First-principles data

Compound	Symmetry	Functional	Result
In4SiS4	Cc	HSE06 + spin-orbit coupling	intrinsic thermopower along the most conductive direction at 600 K 496 μV/K; intrinsic thermopower along the most conductive direction at 900 K 355 μV/K; intrinsic thermopower along the second most conductive direction at 600 K -281 μV/K; intrinsic thermopower along the second most conductive direction at 900 K -233 μV/K; undoped Seebeck coefficient along the third-best conducting direction at 600 K -220 μV/K; undoped Seebeck coefficient along the third-best conducting direction at 900 K -173 μV/K
Ba2SiTe2S2	P21/m	r2SCAN and r2SCAN+rVV10	static εr 10.6